First-principles data

N3≡Ga• + OH near the polar-face Si₃N₄/Al₀.₂₅Ga₀.₇₅N interface, 0.6 Å into the Al0.25Ga0.75N from interface 1, the metal face, (0001), of Al0.25Ga0.75N against Si3N4 by HSE (remark: one site in one model; the defect moves or rebonds away from this site; the site was built around H, so may be tight; a lower structure may be missing; the passivant also bonds to other atoms; its depth differs with its charge; not checked against measurements) => binding energy (positive if bound) relative to a free OH radical (Fermi level at the CBM of Al0.25Ga0.75N) 4.08 eV
As dangling bond (backed by two Ga and one Al) with added OH near the interface of Al2O3 on As-terminated GaAs(001), 1.0 Å into the GaAs from interface 2, the lower As-terminated (001) face of GaAs against Al2O3 by r²SCAN (remark: one site in one model; the site was built around H, so may be tight; a lower structure may be missing; the passivant also bonds to other atoms; not checked against measurements) => binding energy (positive if bound) relative to a free OH radical (Fermi level at the VBM of GaAs) 2.85 eV, binding energy (positive if bound) relative to a free OH radical (Fermi level at mid-gap of GaAs) 3.28 eV, binding energy (positive if bound) relative to a free OH radical (Fermi level at the CBM of GaAs) 3.57 eV
an N dangling bond (backed by three Ga) with added OH near the interface of Al2O3 on GaN(0001), 1.3 Å into the GaN from interface 2, the N face, (000-1), of GaN against Al2O3 by HSE (remark: one site in one model; the site was built around H, so may be tight; a lower structure may be missing; its depth differs with its charge; not checked against measurements) => binding energy (positive if bound) relative to a free OH radical (charge 0 before and after) 2.10 eV, binding energy (positive if bound) relative to a free OH radical (Fermi level at the VBM of GaN) 2.10 eV, binding energy (positive if bound) relative to a free OH radical (Fermi level at mid-gap of GaN) 1.85 eV, binding energy (positive if bound) relative to a free OH radical (Fermi level at the CBM of GaN) 0.24 eV